Calculated properties

Calculations on Al3GaMg2O8 [Cm, #8] with PBEsol yield a shortest distance from O to its first shell of neighbours of 1.758 Å and a longest distance from O to its first shell of neighbours of 2.038 Å.
Calculations on SnZrPb2O6 [Amm2, #38] with r2SCAN (remark: doubtful) yield a shortest distance from O to its first shell of neighbours of 2.018 Å.
With PBE, we obtain for tantala (Ta2O5) [C2/m, #12] a shortest distance from O to its first shell of neighbours of 1.866 Å and a longest distance from O to its first shell of neighbours of 2.090 Å.
Calculations on Zn2Ga2InAlO8 [Pm, #6] with PBEsol yield a shortest distance from O to its first shell of neighbours of 1.851 Å and a longest distance from O to its first shell of neighbours of 2.247 Å.
Calculations on V2WNbO8 [P2/m, #10] with PBE yield a shortest distance from O to its first shell of neighbours of 1.932 Å and a longest distance from O to its first shell of neighbours of 2.031 Å.
Calculations on BaSrTi2O6 [Cm] with r2SCAN yield a shortest distance from O to its first shell of neighbours of 1.879 Å and a longest distance from O to its first shell of neighbours of 2.109 Å.
Calculations on LuScTa2O8 [P2] with PBE yield a shortest distance from O to its first shell of neighbours of 1.904 Å and a longest distance from O to its first shell of neighbours of 2.274 Å.
With PBE+D3(BJ), we obtain for MgSn3Zn2O6 [Pm] a shortest distance from O to its first shell of neighbours of 1.936 Å and a longest distance from O to its first shell of neighbours of 2.299 Å.
Calculations on TiSi2O6 [C2] with PBE yield a shortest distance from O to its first shell of neighbours of 1.632 Å and a longest distance from O to its first shell of neighbours of 1.818 Å.
Calculations on WCr3O8 [Pm] with PBE yield a shortest distance from O to its first shell of neighbours of 1.846 Å and a longest distance from O to its first shell of neighbours of 2.100 Å.
With PBE, we obtain for AlInO3 [Cm, #8] a shortest distance from O to its first shell of neighbours of 1.796 Å and a longest distance from O to its first shell of neighbours of 2.151 Å.
With r2SCAN+D3(BJ), we obtain for silver nitrite (AgNO2) [Imm2, #44] (-1.2% [100] uniaxial strain) (remark: doubtful) a shortest distance from O to its first shell of neighbours of 1.251 Å and a longest distance from O to its first shell of neighbours of 1.251 Å.
With PBEsol, we obtain for a sheet of HAlO2 (+1.2% uniaxial strain in its plane, at right angles to a shortest lattice vector) (remark: doubtful) a shortest distance from O to its first shell of neighbours of 0.975 Å.
Calculations on Bi4Ti3O12 [C2/m] with PBE yield a shortest distance from O to its first shell of neighbours of 1.788 Å and a longest distance from O to its first shell of neighbours of 2.900 Å.
Calculations on Cu2CdSnO4 [C2/m] with PBEsol yield a shortest distance from O to its first shell of neighbours of 1.827 Å and a longest distance from O to its first shell of neighbours of 2.265 Å.
Calculations on β-yttrium pyrosilicate [C2/m, #12] with r2SCAN yield a shortest distance from O to its first shell of neighbours of 1.623 Å and a longest distance from O to its first shell of neighbours of 1.635 Å.